ωB97M-V//ωB97X-D3(BJ) gives the gas-phase dissociation HfF4(py)⁻ → HfF3(py)⁻ (rearranged) + F (py: pyridine) (remark: not checked against measurements) a 0 K dissociation energy of 6.06 eV.
ωB97M-V//ωB97X-D3(BJ) gives the gas-phase dissociation Rh(acac)(C2H4)2⁺ → Rh(acac)(C2H4)⁺ + C2H4 (acac: acetylacetonato) (remark: not checked against measurements) a 0 K dissociation energy of 1.58 eV.
ωB97M-V//ωB97X-D3(BJ) predicts that the gas-phase fragmentation of precursor ion [GeH2(SiH3)]⁺ to rearranged product ion [GeH(SiH3)]⁺ by neutral loss of H (remark: not checked against measurements) has a 0 K dissociation energy of 2.99 eV.
ωB97M-V//ωB97X-D3(BJ) gives Rh(O2CH)2⁻(g) → Rh(O2CH)⁻(g) + O2CH(g) (remark: not checked against measurements; a ground state's spin is unsure) a 0 K dissociation energy of 5.05 eV.
ωB97M-V//ωB97X-D3(BJ) predicts that CH3OO⁻(g) → OCH3⁻(g) + O(g) (parent molecule: methylperoxyl radical) (remark: not checked against measurements) has a 0 K dissociation energy of 2.20 eV.
ωB97M-V//ωB97X-D3(BJ) predicts that the gas-phase dissociation pyrrole⁺ → C4H4N (SMILES C1=C[N]C=C1) + H⁺ (remark: not checked against measurements) has a 0 K dissociation energy of 9.41 eV.
ωB97M-V//ωB97X-D3(BJ) predicts that the gas-phase dissociation InMe2I⁻ → InMeI⁻ + CH3 (remark: not checked against measurements) has a 0 K dissociation energy of 1.39 eV.
ωB97M-V//ωB97X-D3(BJ) gives the gas-phase dissociation C4F10⁺ → n-C3F7 + CF3⁺ (parent molecule: decafluorobutane) (remark: not checked against measurements) a 0 K dissociation energy of 0.82 eV.